- Ca3Ir2Cu2Si4 [Immm, no. 71]: r2SCAN meta-GGA color coordinate L* 77, CIELAB red-green coordinate a* -1, b* 8, C* (CIELAB color) 8
- Sr5Mg4Al [P4/mmm, no. 123]: r2SCAN meta-GGA color coordinate L* 82, CIELAB red-green coordinate a* -6, b* 2, C* (CIELAB color) 7
- LaRhSi [P213]: r2SCAN meta-GGA color coordinate L* 78, CIELAB red-green coordinate a* 1, b* 8, C* (CIELAB color) 9
- Ca2Pd5Au12 [R-3m, no. 166]: r2SCAN meta-GGA color coordinate L* 78, CIELAB red-green coordinate a* 3, b* 2, C* (CIELAB color) 3
- CaZn4 [I4/mmm, no. 139]: r2SCAN meta-GGA color coordinate L* 91, CIELAB red-green coordinate a* -3, b* 9, C* (CIELAB color) 10
- Mg14NiZn [Amm2, no. 38]: r2SCAN meta-GGA color coordinate L* 94, CIELAB red-green coordinate a* 0.00, b* -1, C* (CIELAB color) 1
- NiAs-type PtBi: r2SCAN meta-GGA color coordinate L* 86, CIELAB red-green coordinate a* 0.00, b* 8, C* (CIELAB color) 8
- V2Zn [Fmmm, no. 69]: r2SCAN meta-GGA color coordinate L* 78, CIELAB red-green coordinate a* 0.00, b* 0.00, C* (CIELAB color) 0.00
- MgHfTi [Cmcm]: r2SCAN meta-GGA color coordinate L* 83, CIELAB red-green coordinate a* 0.00, b* 4, C* (CIELAB color) 4
- CrFeAlB2 [Amm2]: r2SCAN meta-GGA color coordinate L* 74, CIELAB red-green coordinate a* 1, b* 0.00, C* (CIELAB color) 1
- LaAu11Al [C2/m]: r2SCAN meta-GGA color coordinate L* 84, CIELAB red-green coordinate a* -1, b* 13, C* (CIELAB color) 13
- Y3Mg4Cu4 [Immm, no. 71]: r2SCAN meta-GGA color coordinate L* 85, CIELAB red-green coordinate a* -3, b* 6, C* (CIELAB color) 7